{"compound": "barium fluorogermanate", "space_group": "R-3m", "method": "r2SCAN meta-GGA", "average Bader volume per Ba atom [Å³]": 22.9, "average Bader volume per Ge atom [Å³]": 5.4, "average Bader volume per F atom [Å³]": 13.7}
{"compound": "Sr2Pd4Sb3As", "space_group": "P-4m2", "method": "r2SCAN meta-GGA", "average Bader volume per Sr atom [Å³]": 19.3, "average Bader volume per Pd atom [Å³]": 22.0, "average Bader volume per Sb atom [Å³]": 25.9, "average Bader volume per As atom [Å³]": 22.5}